Task: estimate the LAK result for a stack of amorphous HfO2 between TiN(111) electrodes with 5.2 extra O atoms/nm² (remark: one small model of the interface).
Answer: ΔN_Bader/A of the electrode (positive for electrons gained) -10.39 per nm²